Simulation summary

monoclinic La3Cs3Te5S in #8 | vdW-DF (remark: doubtful: it includes the strain energy of another functional's geometry) | formation energy referenced to the R3m phases of CsLaTe2 and CsLaS2 10.08 meV atom⁻¹